DFT results

GGA-PBEsol run on Sr2FeNbO6 (space group Fm-3m), Ge substituting for Fe, 1 in 4 (remark: doubtful) finished: substitution energy = -1.03 eV
r²SCAN run on orthorhombic AuAsTe (110) (space group No. 62), film thickness 8.5 Å (remark: doubtful: it includes the strain energy of another functional's geometry) finished: surface energy σ = 0.30 J/m²